Within r²SCAN+rVV10, an epitaxial Ru film lattice-matched in plane to the bare ZrN(100) substrate (remark: this method missed its lab check on wetting) is found to have an incremental formation energy per atom of layer 1 vs. unstrained bulk metal (negative values indicate wetting) of 1.60 eV, a formation energy of the first monolayer per unit area, from the bulk metal and the bare substrate of 2.45 J/m² and an E<sub>b</sub> per atom at 1 ML vs. free atoms (positive = bound) of 5.07 eV.
polar orthorhombic HfO<sub>2</sub> (space group 29) with a cation-site Ti fraction of 6.25% ((111) film, -3% biaxial strain, Hf<sub>30</sub>Ti<sub>2</sub>O<sub>64</sub> SQS cell, homogeneous polarization switching with polar and spacer layers interchanged) was studied in HSE06 on r²SCAN+rVV10 geometries (remark: not checked against measurements), where its polarisation switching barrier equals 21.4 meV per formula unit.
Within r²SCAN+rVV10, the reaction [C6H4N3]* + Hf(NMe2)4 → NMe2* + [C6H4N3]Hf(NMe2)3* (Hf(NMe2)4 = tetrakis(dimethylamido)hafnium) at a full inhibitor layer of benzotriazole (bound by benzotriazole → C6H4N3* + ½ H2; 4.7 per nm²), less one molecule per cell, on pristine Cu(111) (1.48 nm² surface unit cell) (remark: not checked against measurements) is found to have a ΔE<sub>rxn</sub> (separated reactants → adsorbed products) of 0.63 eV.
Within transition-state theory on rev-vdW-DF2//r²SCAN+rVV10, dicarbonyl(methylcyclopentadienyl)(nitrosyl)molybdenum adsorbed on amorphous Si<sub>3</sub>N<sub>4</sub> with 4.3×10¹⁴ cm⁻² NH<sub>2</sub> and 4.3×10¹⁴ cm⁻² NH (1.16 nm² surface unit cell) (remark: not checked against measurements; one patch of a glass that a learned potential made; the slab has a lower form) is found to have an Arrhenius E<sub>des</sub> for intact molecular desorption at 250 °C of 0.65 eV, a lg(k<sub>des</sub>/s⁻¹), molecular desorption, T = 150 °C of 10.3, a lg(k<sub>des</sub>/s⁻¹), molecular desorption, T = 250 °C of 11.8 and a lg(k<sub>des</sub>/s⁻¹), molecular desorption, T = 350 °C of 12.8.
Within hybrid DFT (HSE06), an O vacancy near the interface in Hf<sub>0.5</sub>Zr<sub>0.5</sub>O<sub>2</sub>/SiO<sub>2</sub>/Si(001) (Si(001)/a-SiO<sub>2</sub> interface 1, upper Si face, 2.2 Å inside the SiO<sub>2</sub>, site with 2 nearest-neighbor Si) (remark: one site in one model; shallow levels aren't counted) is found to have a stable charge q for E<sub>V</sub> ≤ E<sub>F</sub> ≤ E<sub>C</sub> of Si of 0.00 e.
Within DFT (r2SCAN), the Mg-Mg pair (MgSi–MgSi) in 4H-SiC (#186) (4H polytype, charge state -1, C1 symmetry, close to Cs) (remark: the ground state's spin is unsure) is found to have a mean Mg–C distance (defect Mg to 4 C neighbours) of 2.087 Å and a total spin magnetic moment of 3 μB.
Within r²SCAN+rVV10, the reaction Al-O + NH3 → Al-NH2 + H-O of one molecule with one Al-O bond in vitreous Zr<sub>2</sub>Al<sub>2</sub>O<sub>7</sub> (for cleavage of an individual 1.85 Å Al–O bond chosen for a low-lying transition state, target Al bearing 5 O, departing O shared by 1 Al and 3 Zr at 91°, 101° and 110° to that bond) (remark: not checked against measurements; a learned potential made the glass; the search is unsure in glasses with a metal) is found to have an E(pre-reaction complex) − E(empty glass) − E(free molecule) of -0.33 eV.
Within DD-PBE0 on HSE06 geometries, the C-Ge pair (C<sub>i</sub>–Ge<sub>Si</sub>) in Si (charge -1, spin 1/2, about Cs symmetry, nucleus: Si with 1 C at 1.80 Å, 2 Si at 2.32 Å and 1 Ge at 2.47 Å, 3.02 Å from the atom with the most spin) is found to have a net unpaired spin inside the atomic Voronoi polyhedron of 0.015 electrons.